First-principles data

compound & symmetry & case & method & result \\
\hline
Ba$_{2}$CaNb$_{3}$O$_{9}$ & Cmmm & +2% uniaxial strain along [100] & PET-OMAD-S (machine-learned potential) & ΔE vs. the undeformed cell 2.987 meV atom⁻¹; uniaxial stress (+ tensile, − compressive) 3.675 GPa \\
NaCu$_{3}$OS & R3m & - & PBE & calculated minimum direct band gap 1.928 eV \\